DD-PBE0 on HSE06 geometries predicts that interstitial H neighboring an In vacancy (H_i–V_In) in InGaZnO4 (IGZO) [P2/m, no. 10] (Ga and Zn ordered in rows, charge -1, spin 1/2, on the In site with 6 O at a mean 2.19 Å, about Cs symmetry, nucleus: Zn with 5 O at 1.97 to 2.20 Å, 2.02 Å from the atom with the most spin) (remark: the isotropic part lacks core polarization) has an isotropic ⁶⁷Zn hyperfine coupling a of -17.4 MHz and an axial ⁶⁷Zn hyperfine coupling b (A∥ = a + 2b) of 1.99 MHz.

DD-PBE0 on HSE06 geometries gives Ni on Zn's site in wurtzite ZnO [P63mc] (charge +1, spin 3/2, about C3v symmetry, nucleus: Zn with 4 O at 1.95 to 2.03 Å, 3.25 Å from the atom with the most spin, mean of 6 alike) (remark: the isotropic part lacks core polarization) an isotropic ⁶⁷Zn hyperfine coupling a of -0.86 MHz and an axial ⁶⁷Zn hyperfine coupling b (A∥ = a + 2b) of 0.25 MHz.